## Ti3ZrC2As2 (P3m1)
PET-OMat-S (machine-learned potential) results
C44: 140.2 GPa
ν_VRH: 0.259
longitudinal sound velocity vl (polycrystalline): 6.955 km s⁻¹
aggregate shear-wave velocity VS: 3.969 km s⁻¹
ΘD (elastic): 543.2 K

## MgScIrSn (F-43m)
PBEsol results
C44: 92.01 GPa
ν_VRH: 0.362

## In4AlN2P3 (R3m)
SevenNet-l3i5 (machine-learned potential) results
C44: 24.89 GPa
ν_VRH: 0.333
Vickers hardness predicted by an empirical model: 4.441 GPa
longitudinal sound velocity vl (polycrystalline): 4.900 km s⁻¹
aggregate shear-wave velocity VS: 2.453 km s⁻¹
ΘD (elastic): 298.7 K

## vanadium manganese fluoride (VMnF6) (R-3)
PET-OMat-S (machine-learned potential) results
remark: not the ground state
C44: 7.91 GPa
ν_VRH: 0.149
longitudinal sound velocity vl (polycrystalline): 2.912 km s⁻¹
aggregate shear-wave velocity VS: 1.870 km s⁻¹
ΘD (elastic): 248.4 K

## Li2Be2PSb (P4mm)
PET-OMAD-S (machine-learned potential) results
C44: 32.94 GPa
ν_VRH: 0.278
longitudinal sound velocity vl (polycrystalline): 5.143 km s⁻¹
aggregate shear-wave velocity VS: 2.851 km s⁻¹
ΘD (elastic): 382.5 K

## IrAuSn4 (P4/mmm)
PET-OMat-S (machine-learned potential) results
C44: 12.59 GPa
ν_VRH: 0.405
longitudinal sound velocity vl (polycrystalline): 3.142 km s⁻¹
aggregate shear-wave velocity VS: 1.258 km s⁻¹
ΘD (elastic): 147.4 K

## scandium titanium nitride (ScTiN) (P-6m2)
PET-OMat-S (machine-learned potential) results
C44: 31.34 GPa
ν_VRH: 0.274
longitudinal sound velocity vl (polycrystalline): 6.877 km s⁻¹
aggregate shear-wave velocity VS: 3.838 km s⁻¹
ΘD (elastic): 526.5 K

## yttrium molybdenum carbide (YMoC2) (P6_3/mmc)
PET-MAD-S 1.6 (machine-learned potential) results
C44: 149.6 GPa
ν_VRH: 0.233
longitudinal sound velocity vl (polycrystalline): 7.537 km s⁻¹
aggregate shear-wave velocity VS: 4.447 km s⁻¹
ΘD (elastic): 632.5 K

## calcium zinc selenide (Ca4ZnSe5) (I-4m2)
SevenNet-l3i5 (machine-learned potential) results
C44: 10.18 GPa
ν_VRH: 0.402
longitudinal sound velocity vl (polycrystalline): 3.915 km s⁻¹
aggregate shear-wave velocity VS: 1.585 km s⁻¹
ΘD (elastic): 166.6 K

## RbCO3 (R-3c)
HSE06 results
C44: 5.99 GPa
ν_VRH: 0.358
longitudinal sound velocity vl (polycrystalline): 2.923 km s⁻¹
aggregate shear-wave velocity VS: 1.375 km s⁻¹
ΘD (elastic): 167.5 K

## HgCd3S2Se2 (R3m)
PET-OMAD-S (machine-learned potential) results
C44: 12.89 GPa
ν_VRH: 0.375
longitudinal sound velocity vl (polycrystalline): 3.553 km s⁻¹
aggregate shear-wave velocity VS: 1.591 km s⁻¹
ΘD (elastic): 179.1 K

## MgYZn2In intermetallic (I-4m2)
PET-OMat-S (machine-learned potential) results
C44: 34.07 GPa
ν_VRH: 0.372
longitudinal sound velocity vl (polycrystalline): 3.812 km s⁻¹
aggregate shear-wave velocity VS: 1.719 km s⁻¹
ΘD (elastic): 208.3 K

## zirconium platinum sulfide (ZrPt3S8) (P-3m1)
PET-OMat-S+D3(BJ) (machine-learned potential) results
C44: 17.85 GPa
ν_VRH: 0.272

## Ti2MoNi (P4/mmm)
EAM (force field) results
C44: 87.55 GPa
ν_VRH: 0.312
longitudinal sound velocity vl (polycrystalline): 5.720 km s⁻¹
aggregate shear-wave velocity VS: 2.990 km s⁻¹
ΘD (elastic): 399.5 K

## indium hafnium antimonide (InHfSb) (P4/nmm)
PET-OMat-S (machine-learned potential) results
C44: 40.14 GPa
ν_VRH: 0.387

## Hf2Nb2Ga intermetallic (I4/mmm)
PET-OMat-S (machine-learned potential) results
C44: 54.50 GPa
ν_VRH: 0.336
longitudinal sound velocity vl (polycrystalline): 4.194 km s⁻¹
aggregate shear-wave velocity VS: 2.082 km s⁻¹
ΘD (elastic): 260.0 K

## Cd2Sn2S3Se (R3m)
PBEsol results
C44: 35.38 GPa
ν_VRH: 0.320
longitudinal sound velocity vl (polycrystalline): 4.252 km s⁻¹
aggregate shear-wave velocity VS: 2.189 km s⁻¹
ΘD (elastic): 259.4 K

## sodium magnesium zinc arsenide (Na2MgZnAs2) (P-4m2)
PET-OMAD-S (machine-learned potential) results
C44: 18.90 GPa
ν_VRH: 0.252
longitudinal sound velocity vl (polycrystalline): 4.181 km s⁻¹
aggregate shear-wave velocity VS: 2.408 km s⁻¹
ΘD (elastic): 287.6 K

## Li2InAlSe4 (I-4)
PET-MAD-S 1.6 (machine-learned potential) results
C44: 26.27 GPa
ν_VRH: 0.289
longitudinal sound velocity vl (polycrystalline): 3.873 km s⁻¹
aggregate shear-wave velocity VS: 2.111 km s⁻¹
ΘD (elastic): 240.6 K

## Li2SnGeBr6 (R3)
r2SCAN results
C44: 4.65 GPa
ν_VRH: 0.286
longitudinal sound velocity vl (polycrystalline): 2.168 km s⁻¹
aggregate shear-wave velocity VS: 1.187 km s⁻¹
ΘD (elastic): 126.8 K

## LiSc2AuO2Te2 (P-4m2)
MACE-MPA-0 (machine-learned potential) results
C44: 5.01 GPa
ν_VRH: 0.377
longitudinal sound velocity vl (polycrystalline): 3.715 km s⁻¹
aggregate shear-wave velocity VS: 1.649 km s⁻¹
ΘD (elastic): 210.6 K

## BeCd2ZnS4 (R3m)
PET-OMAD-S+D3(BJ) (machine-learned potential) results
C44: 19.14 GPa
ν_VRH: 0.354
longitudinal sound velocity vl (polycrystalline): 4.827 km s⁻¹
aggregate shear-wave velocity VS: 2.294 km s⁻¹
ΘD (elastic): 283.3 K

## Ag3Cu intermetallic (I4/mmm)
EAM (force field) results
C44: 54.58 GPa
ν_VRH: 0.362

## Hf2RhCu3 intermetallic (P4mm)
MACE-MPA-0 (machine-learned potential) results
C44: 57.79 GPa
ν_VRH: 0.323

## CuIn3P2Se2 (P-4m2)
PET-OMAD-S (machine-learned potential) results
C44: 34.75 GPa
ν_VRH: 0.320
longitudinal sound velocity vl (polycrystalline): 4.269 km s⁻¹
aggregate shear-wave velocity VS: 2.198 km s⁻¹
ΘD (elastic): 251.5 K

## magnesium cadmium tin oxide (MgCdSn2O6) (R3)
MACE-MPA-0 (machine-learned potential) results
C44: 73.68 GPa
ν_VRH: 0.297
longitudinal sound velocity vl (polycrystalline): 6.388 km s⁻¹
aggregate shear-wave velocity VS: 3.431 km s⁻¹
ΘD (elastic): 494.9 K

## Mg4NiTl intermetallic (I422)
PET-OMat-S (machine-learned potential) results
C44: 19.66 GPa
ν_VRH: 0.359

## Be4Zn2S3Se3 (P3m1)
PET-OMAD-S (machine-learned potential) results
C44: 37.43 GPa
ν_VRH: 0.261
longitudinal sound velocity vl (polycrystalline): 5.830 km s⁻¹
aggregate shear-wave velocity VS: 3.314 km s⁻¹
ΘD (elastic): 424.5 K

## silver cadmium zirconium oxide (Ag2CdZrO4) (I-4)
MACE-MPA-0 (machine-learned potential) results
C44: 3.69 GPa
ν_VRH: 0.476
longitudinal sound velocity vl (polycrystalline): 3.451 km s⁻¹
aggregate shear-wave velocity VS: 0.738 km s⁻¹
ΘD (elastic): 97.10 K

## MoNiAu2 intermetallic (P4mm)
PET-OMat-S (machine-learned potential) results
C44: 34.60 GPa
ν_VRH: 0.390
longitudinal sound velocity vl (polycrystalline): 3.848 km s⁻¹
aggregate shear-wave velocity VS: 1.636 km s⁻¹
ΘD (elastic): 221.0 K

## chalcopyrite LiInS2 (I-42d)
PET-OMat-S+D3(BJ) (machine-learned potential) results
C44: 25.78 GPa
ν_VRH: 0.324
longitudinal sound velocity vl (polycrystalline): 4.299 km s⁻¹
aggregate shear-wave velocity VS: 2.196 km s⁻¹
ΘD (elastic): 260.9 K

## vanadium zirconium tin selenide (VZrSnSe6) (R3)
rVV10 results
C44: 9.95 GPa
ν_VRH: 0.295